## antipolar o-HfO2 (Pbca) with 6.25% Ca cation substitution compensated by 3.12% vacancies on the O sublattice, Hf30Ca2O62 SQS supercell, one configuration, matched to the polar phase's (001) plane at 0% biaxial strain, own lowest-energy orientation
r2SCAN+rVV10 results
remark: not checked against measurements
pseudocubic lattice parameter, shortest axis: 5.023 angstrom
pseudocubic lattice parameter bpc, with apc ≤ bpc ≤ cpc: 5.075 angstrom
longest pseudocubic lattice parameter: 5.241 angstrom

## (Ga, V) co-doped monoclinic ZrO2 (P21/c) with 3.12% Ga and 3.12% V on the cation sites, fully relaxed Zr30GaVO64 supercell, one special quasi-random structure
PBEsol results
remark: not checked against measurements
pseudocubic lattice parameter, shortest axis: 5.118 angstrom
pseudocubic lattice parameter bpc, with apc ≤ bpc ≤ cpc: 5.169 angstrom
longest pseudocubic lattice parameter: 5.316 angstrom

## barium- and tungsten-codoped Hf0.5Zr0.5O2, space group Pbcn (No. 60), cation-site fractions 6.25% Ba and 6.25% W, fully relaxed Hf14Zr14Ba2W2O64 supercell, one special quasi-random structure
r²SCAN results
remark: not checked against measurements
pseudocubic lattice parameter, shortest axis: 5.008 angstrom
pseudocubic lattice parameter bpc, with apc ≤ bpc ≤ cpc: 5.198 angstrom
longest pseudocubic lattice parameter: 5.698 angstrom

## yttrium- and tantalum-codoped HfO2, space group Pbcn (No. 60), cation-site fractions 6.25% Y and 6.25% Ta, Hf28Y2Ta2O64 SQS supercell, one configuration, matched to the polar phase's (001) plane at 0% biaxial strain, own lowest-energy orientation
PBEsol results
remark: not checked against measurements
pseudocubic lattice parameter, shortest axis: 5.029 angstrom
pseudocubic lattice parameter bpc, with apc ≤ bpc ≤ cpc: 5.235 angstrom
longest pseudocubic lattice parameter: 5.627 angstrom

## antipolar o-ZrO2 (Pbca) with 6.25% Ga cation substitution compensated by 1.56% vacancies on the O sublattice, Zr30Ga2O63 SQS supercell, one configuration, matched to the polar phase's (111) plane at +2% biaxial strain, own lowest-energy orientation
r²SCAN results
remark: not checked against measurements
pseudocubic lattice parameter, shortest axis: 5.085 angstrom
pseudocubic lattice parameter bpc, with apc ≤ bpc ≤ cpc: 5.135 angstrom
longest pseudocubic lattice parameter: 5.290 angstrom